## BaAg2Sn2 (space group #139)
r2SCAN results
average linear thermal expansion coefficient at 300 K: 17.1 10⁻⁶/K
fully quasi-harmonic thermal expansion coefficient at 300 K: 19.1 10⁻⁶/K
electronic contribution to the CTE: 0.1 10⁻⁶/K
Gruneisen constant at 300 K: 1.80
thermal pressure coefficient at 300 K: 2.7 MPa/K
relative volume increase due to zero-point motion: 0.37 % of volume

## KMnAs (space group #129)
r2SCAN+rVV10 results
constant-volume specific heat capacity at 298 K: 0.424 J/g·K

## Sm3TlC (space group Pm-3m)
HSE06 results
number density of carriers of each sign without doping at 300 K: 5e+19 cm⁻³
number density of carriers of each sign without doping at 600 K: 1.3e+20 cm⁻³
number density of carriers of each sign without doping at 900 K: 2.5e+20 cm⁻³

## Ruddlesden-Popper Sr3Fe2O6 (space group #139)
r2SCAN+U results
energy above the convex hull: 0.0 meV atom⁻¹
density: 5.14 g/cm³

## BiCu2O2(AsO4) (space group Pnma), at 600 K
r2SCAN results
κ_ph: 1.6 W/m-K
isotopically pure lattice thermal conductivity: 1.6 W/m-K
κ_lat (grain size 100 nm): 1.5 W/m-K
lattice heat diffusivity: 0.53 mm²/s
ρc_v: 3.09 MJ/(m³ K)
specific-heat-weighted anharmonic phonon linewidth in percent of frequency: 4.4

## Rb4ThO4 (space group #12)
r2SCAN results
O rms displacement from equilibrium along a, ⟨u_a²⟩^(1/2), at 298 K: 0.128 Å
root mean square displacement (RMSD) of O along the crystallographic b axis at 298 K: 0.109 Å
square root of the c-axis mean-square displacement (MSD) of O at 298 K: 0.134 Å

## AgZnInTe3 (space group Cm)
r2SCAN+rVV10 results
mean on-site interatomic force constant (IFC) for Ag: 54 N/m
mean on-site interatomic force constant (IFC) for Zn: 81 N/m
mean on-site interatomic force constant (IFC) for In: 115 N/m
mean on-site interatomic force constant (IFC) for Te: 113 N/m

## In2S3 (space group R-3c), holes
r2SCAN + SOC results
remark: The undoped crystal's own electrons and holes change the coefficient by 10 μV/K or more up to 10¹⁸ per cm³ at 900 K, and the second set's often at heavier doping and lower temperature too. Those values hang on the gap, and on giving electrons and holes the same relaxation time. r2SCAN usually makes a gap too narrow. HSE06 gives these bands a gap of 1.40 eV
S at carrier concentration 1e+18 cm⁻³ and T = 300 K: 637 μV K⁻¹
S at carrier concentration 1e+19 cm⁻³ and T = 300 K: 439 μV K⁻¹
S at carrier concentration 1e+20 cm⁻³ and T = 300 K: 246 μV K⁻¹
S at carrier concentration 1e+21 cm⁻³ and T = 300 K: 86 μV K⁻¹

## Ba4As2O (space group #107)
r2SCAN and r2SCAN+rVV10 results
remark: signs depend on the cell's orientation
ionic Pockels coefficient r51: 7.21 pm/V
ionic Pockels coefficient r33: -3.40 pm/V
ionic Pockels coefficient r13: 1.92 pm/V

## Y2SiCl2 (space group #164), at 600 K
r2SCAN+rVV10 results
median group velocity of heat-carrying phonons along the direction of highest thermal conductivity: 2.2 km/s
κ-weighted median phonon lifetime for transport along the most conductive direction: 6.2 ps

## ordered In0.5Al0.5Sb (space group #122)
r2SCAN+rVV10 results
lattice vibrational free energy at 50 K: 28 meV atom⁻¹
lattice vibrational free energy at 100 K: 23 meV atom⁻¹
lattice vibrational free energy at 200 K: -1 meV atom⁻¹
lattice vibrational free energy at 298 K: -35 meV atom⁻¹
lattice vibrational free energy at 600 K: -183 meV atom⁻¹
lattice vibrational free energy at 1000 K: -438 meV atom⁻¹

## Ta2O5 (space group #59), hole transport
r2SCAN + SOC results
S at carrier concentration 1e+18 cm⁻³ and T = 600 K: 751 μV K⁻¹
S at carrier concentration 1e+19 cm⁻³ and T = 600 K: 553 μV K⁻¹
S at carrier concentration 1e+20 cm⁻³ and T = 600 K: 356 μV K⁻¹
S at carrier concentration 1e+21 cm⁻³ and T = 600 K: 170 μV K⁻¹

## C5H7O2Tl (space group Iba2), holes
r2SCAN + SOC results
remark: The holes are so heavy that they may hop rather than move in bands, which the calculation assumes
S at carrier concentration 1e+18 cm⁻³ and T = 600 K: 815 μV K⁻¹
S at carrier concentration 1e+19 cm⁻³ and T = 600 K: 616 μV K⁻¹
S at carrier concentration 1e+20 cm⁻³ and T = 600 K: 418 μV K⁻¹
S at carrier concentration 1e+21 cm⁻³ and T = 600 K: 218 μV K⁻¹

## Ba2Mg2P3 (space group #12), at 600 K
r2SCAN+rVV10 results
κ_ph: 1.5 W/m-K
isotopically pure lattice thermal conductivity: 1.5 W/m-K
κ_lat (grain size 100 nm): 1.2 W/m-K
lattice heat diffusivity: 0.99 mm²/s
ρc_v: 1.54 MJ/(m³ K)
specific-heat-weighted anharmonic phonon linewidth in percent of frequency: 4.4

## Pd3PtS4 (space group P42/m), electrons
HSE06 + SOC results
S at carrier concentration 1e+18 cm⁻³ and T = 600 K: -527 μV K⁻¹
S at carrier concentration 1e+19 cm⁻³ and T = 600 K: -335 μV K⁻¹
S at carrier concentration 1e+20 cm⁻³ and T = 600 K: -158 μV K⁻¹
S at carrier concentration 1e+21 cm⁻³ and T = 600 K: -79 μV K⁻¹

## NASICON-type NaSn2(PO4)3 (space group #148), hole transport
HSE06 + SOC results
remark: The holes are so heavy that they may hop rather than move in bands, which the calculation assumes
S at carrier concentration 1e+18 cm⁻³ and T = 300 K: 740 μV K⁻¹
S at carrier concentration 1e+19 cm⁻³ and T = 300 K: 541 μV K⁻¹
S at carrier concentration 1e+20 cm⁻³ and T = 300 K: 342 μV K⁻¹
S at carrier concentration 1e+21 cm⁻³ and T = 300 K: 140 μV K⁻¹

## Al6(BO3)5F3 (space group #176)
r2SCAN results
square root of the c-axis mean-square displacement (MSD) of F at 298 K: 0.063 Å
u_rms of F perpendicular to c at 298 K: 0.075 Å

## K2Fe2O(AsO4)2 (space group #62)
HSE06 results
ε_∞: 3.13
refraction index: 1.77
birefringence magnitude: 0.150
reflectance R (hν < E_g): 0.077
optical polarizability: 21.9 Å³ per formula unit

## AgRhSe2 (space group R-3m), electrons
r2SCAN + SOC results
remark: The undoped crystal's own electrons and holes change the coefficient by 10 μV/K or more up to 10¹⁹ per cm³ at 600 K and up to 10²⁰ at 900 K, and the second set's often at heavier doping and lower temperature too. Those values hang on the gap, and on giving electrons and holes the same relaxation time. r2SCAN usually makes a gap too narrow. HSE06 gives these bands a gap of 0.70 eV
S at carrier concentration 1e+18 cm⁻³ and T = 900 K: -231 μV K⁻¹
S at carrier concentration 1e+19 cm⁻³ and T = 900 K: -242 μV K⁻¹
S at carrier concentration 1e+20 cm⁻³ and T = 900 K: -224 μV K⁻¹
S at carrier concentration 1e+21 cm⁻³ and T = 900 K: -95 μV K⁻¹

## CuMg2GaS4 (space group #121)
r2SCAN results
remark: signs depend on the cell's orientation
SHG coefficient d14: 2.13 pm/V

## RhAsS (space group #29)
r2SCAN + SOC results
remark: The undoped crystal's own electrons and holes change the coefficient by 10 μV/K or more up to 10¹⁸ per cm³ at 900 K, and the second set's often at heavier doping and lower temperature too. Those values hang on the gap, and on giving electrons and holes the same relaxation time. r2SCAN usually makes a gap too narrow. HSE06 gives these bands a gap of 1.83 eV
intrinsic σ/τ at 900 K: 0.0056 ×10¹⁸ per Ω m s

## beta-LiAg (space group #221), electrons in the conduction band
r2SCAN + SOC results
remark: The undoped crystal's own electrons and holes change the coefficient by 10 μV/K or more up to 10²¹ per cm³ at 300 K, up to 10²¹ at 600 K and up to 10²¹ at 900 K, and the second set's often at heavier doping and lower temperature too. Those values hang on the overlap, and on giving electrons and holes the same relaxation time. r2SCAN can close a real gap. HSE06 gives these bands no gap
S at carrier concentration 1e+18 cm⁻³ and T = 600 K: -6 μV K⁻¹
S at carrier concentration 1e+19 cm⁻³ and T = 600 K: -6 μV K⁻¹
S at carrier concentration 1e+20 cm⁻³ and T = 600 K: -6 μV K⁻¹
S at carrier concentration 1e+21 cm⁻³ and T = 600 K: -6 μV K⁻¹

## YCoO3 (space group Pnma)
r2SCAN+U results
O rms displacement from equilibrium along a, ⟨u_a²⟩^(1/2), at 298 K: 0.068 Å
root mean square displacement (RMSD) of O along the crystallographic b axis at 298 K: 0.068 Å
square root of the c-axis mean-square displacement (MSD) of O at 298 K: 0.068 Å

## K2LiVO4 (space group C2/m)
r2SCAN results
highest phonon frequency ω_max: 919 cm-1
highest LO phonon frequency at Γ: 919 cm-1
phonon band center: 336 cm-1
Debye temperature from the mean phonon frequency: 645 K
widest gap in the phonon density of states: 273 cm-1
zero-point energy correction: 62.5 meV atom⁻¹